DFT results

LiNaPb2Br4Cl2 [P1]
functional: PBEsol+D3(BJ)
remark: doubtful: it includes the strain energy of another functional's geometry
energy of mixing ΔE_mix (reference states: LiNaPb2Cl6 and LiNaPb2Br6, both in space group R3): 9.398 meV/atom